DFT (r2SCAN) run on an extra Mn atom in hydrogenated amorphous silicon carbonitride (SiCN:H) with 39% H, charge 0, mean over cells' lowest sites (remark: this method missed its lab check; the glass is a bond-switching model) finished: nearest-neighbor distance of Mn = 1.87 Å
DFT (r2SCAN) run on boron phosphide [F4̄3m], Mn_B substitutional defect at a 30° Shockley partial with B core, Burgers vector 1/6⟨112⟩, line along ⟨110⟩, glide plane (111), core structure: glide set, with its core atoms paired along the line, one defect per 12.8 Å of line finished: d_NN(Mn), bulk, q = -1 = 2.21 Å, Löwdin charge of Mn in the bulk, charge state -1 = 0.88 e, local magnetic moment of Mn in the bulk host, charge state -1 (Hirshfeld partitioning) = 3.72 Bohr magnetons